Simulation summary

NiAl in Pm-3m, Pt on Al's site, rich limits set by the pure elements or spontaneous vacancies, ignoring other compounds
functional: optB86b-vdW on r2SCAN geometries
remark: not checked against measurements
solution energy of Pt under Ni-rich conditions, relative to bulk Pt: -0.64 eV
solution energy of Pt under Al-rich conditions, relative to bulk Pt: 0.42 eV

interstitial Be in amorphous SiO2, charge state 0, averaged over the lowest-energy site in each cell
functional: PBEsol on r2SCAN geometries
remark: not checked against measurements; a learned potential made the glass
heat of solution relative to bulk Be: 0.31 eV
solution energy relative to an isolated Be atom: -3.67 eV

TiB2 in P6/mmm, Mo(Ti)
functional: RPBE on r2SCAN geometries
remark: not checked against measurements; may not be converged with the cell's size
Mo impurity formation energy, referenced to bulk Mo and bulk Ti: 1.77 eV

Nb4N3 in I4/mmm, Co(Nb), most favorable crystallographically distinct site, rich conditions limited only by the pure elements or spontaneous vacancies, no other intermetallics or compounds included
functional: optB86b-vdW on r2SCAN geometries
remark: not checked against measurements
solution energy of Co under Nb-rich conditions, relative to bulk Co: 2.61 eV
solution energy of Co under N-rich conditions, relative to bulk Co: 0.60 eV

CuAl2 in I4/mcm, one F atom captured by the Cu monovacancy, F neighboring 2 Al, incl. Cu vacancy formation, μ_F from HF with H2 as product, μ_Cu from pure Cu
functional: DFT-r2SCAN
remark: not checked against measurements; a site further from the vacancy may bind it more
solution energy without ZPE correction: 0.89 eV
E_sol (with ZPE): 0.83 eV

NbAl3 in I4/mmm, one O atom captured by the Al monovacancy, most stable of the nonequivalent Al vacancy sites, O with 4 Al and 1 Nb neighbors, including vacancy formation, O and Al chemical potentials set by O2 gas and pure Al
functional: DFT-r2SCAN
remark: not checked against measurements
solution energy without ZPE correction: 0.26 eV
E_sol (with ZPE): 0.29 eV

hydrogenated amorphous silicon, with 10% H (modelled as H12Si108), one CO molecule, at one cell's lowest site, centred 2.63 Å from the nearest atom of the undisturbed glass, closest contact O to H 2.65 Å
functional: rev-vdW-DF2 on r2SCAN+rVV10 geometries
remark: not checked against measurements; a learned potential made the glass; for the intact gas, which may also react with the glass
solution energy (relative to the free gas, negative if bound): -0.35 eV

interstitial Ga in amorphous Al2O3, q = +1 e, Fermi level in mid-gap, arithmetic mean over the global-minimum sites of the cells
functional: DD-PBE0 on r2SCAN geometries
remark: not checked against measurements; a learned potential made the glass
solution energy relative to an isolated Ga atom: -2.28 eV

V in Im-3m, C trapped at a vacancy, C next to 6 V, including the vacancy's formation, C taken from CH4 with release of H2
functional: PBEsol on rescaled r2SCAN geometries
remark: not checked against measurements; run without spin, though r2SCAN would give the crystal moments
solution energy without ZPE correction: 2.44 eV
solution energy including r2SCAN zero-point energy: 1.90 eV

silicon oxycarbide (amorphous, 9 at% C, 0 at% H, model formula Si42C10O64), one NH3 molecule, site of lowest insertion energy in one supercell, nearest atom of the unperturbed glass 2.19 Å from its center, tightest contact N–Si 1.98 Å
functional: r2SCAN+rVV10
remark: not checked against measurements; the glass is a bond-switching model; for the intact gas, which may also react with the glass
solution energy (relative to the free gas, negative if bound): -0.88 eV
E_sol(with ZPE) − E_sol(without ZPE): 0.16 eV

interstitial Cu in amorphous AlN, q = -1 e, Fermi level in mid-gap, arithmetic mean over the global-minimum sites of the cells
functional: HSE06 on r2SCAN geometries
remark: not checked against measurements; a learned potential made the glass
solution energy relative to an isolated Cu atom: -0.70 eV

amorphous carbon hydrogenated to 36 at.% H (model composition C96H54), one H2 molecule, deepest energy well in a single cell, centered 2.41 Å from the closest atom of the undisturbed matrix, with a closest H–H contact of 2.23 Å
functional: r2SCAN+rVV10
remark: not checked against measurements; the glass is a bond-switching model
solution energy (relative to the free gas, negative if bound): -0.12 eV
E_sol(with ZPE) − E_sol(without ZPE): 0.07 eV

Rh in Fm-3m, Br–vacancy complex, Br coordinated by 12 Rh, vacancy formation energy included, Br from HBr releasing H2
functional: PBEsol on rescaled r2SCAN geometries
remark: not checked against measurements
solution energy without ZPE correction: 3.33 eV
solution energy including r2SCAN zero-point energy: 3.31 eV

interstitial Co in amorphous GeSe2, q = +1 e, Fermi level in mid-gap, arithmetic mean over the global-minimum sites of the cells
functional: DFT-r2SCAN
remark: not checked against measurements; a learned potential made the glass; the guest binds to a flaw of the glass in some cells; the glass settled further in some cells
heat of solution relative to bulk Co: 0.27 eV
solution energy relative to an isolated Co atom: -4.36 eV

Ta2C in P-3m1, Si(C)
functional: RPBE on r2SCAN geometries
remark: not checked against measurements
solution energy of Si relative to bulk Si and diamond: 3.97 eV

an extra Si atom in amorphous Ta36Si14N50, relaxed from the largest voids, mean over sites
functional: RPBE on r2SCAN geometries
remark: not checked against measurements; a learned potential made the glass; the glass settled further at some sites
heat of solution relative to bulk Si: 0.80 eV

interstitial Mg in amorphous SiO2, q = +2 e, Fermi level in mid-gap, arithmetic mean over the global-minimum sites of the cells
functional: HSE06 on r2SCAN geometries
remark: not checked against measurements; a learned potential made the glass
solution energy relative to an isolated Mg atom: -1.99 eV

CH2-bridged OSG (SiCOH) with CH2 at 25% of the bridging sites (modeled as Si32C16O48H32), one HCl molecule, site of lowest insertion energy in one supercell, nearest atom of the unperturbed glass 2.61 Å from its center, tightest contact H–O 2.00 Å
functional: r2SCAN on r2SCAN+rVV10 geometries
remark: not checked against measurements; the glass is a bond-switching model
solution energy (relative to the free gas, negative if bound): -0.22 eV

interstitial Bi in amorphous Pd78Cu6Si16, largest interstitial voids as initial sites, relaxed, arithmetic mean over sites
functional: RPBE on r2SCAN geometries
remark: not checked against measurements; a learned potential made the glass
heat of solution relative to bulk Bi: 0.00 eV
dissolution energy at the saddle point of the lowest-barrier hop, relative to bulk Bi: 0.85 eV

AuAl2 in Fm-3m, one C atom captured by the Al monovacancy, C next to 4 Al and 1 Au, host Au displaced off the lattice sites, including the vacancy's formation, C taken from CH4 with release of H2, removed Al referred to the pure element
functional: r2SCAN+rVV10 on rescaled r2SCAN geometries
remark: not checked against measurements
solution energy without ZPE correction: 4.99 eV
solution energy including r2SCAN zero-point energy: 4.41 eV

TiN in Fm-3m, Pd(i)
functional: RPBE on r2SCAN geometries
remark: not checked against measurements
heat of solution of Pd from bulk palladium: 9.58 eV

added In atom in a-SiCN:H (H content 39 at.%), charge state 0, averaged over the lowest-energy site in each cell
functional: r2SCAN+rVV10 on r2SCAN geometries
remark: not checked against measurements; the glass is a bond-switching model
heat of solution relative to bulk In: 1.57 eV
solution energy relative to an isolated In atom: -1.07 eV

interstitial Al in amorphous Ti42Si8N50, largest interstitial voids as initial sites, relaxed, arithmetic mean over sites
functional: PBEsol on r2SCAN geometries
remark: not checked against measurements; a learned potential made the glass
heat of solution relative to bulk Al: -0.58 eV

an extra Be atom in amorphous W2N, relaxed from the largest voids, mean over sites
functional: DFT-r2SCAN
remark: not checked against measurements; a learned potential made the glass; the glass settled further at some sites
heat of solution relative to bulk Be: -0.42 eV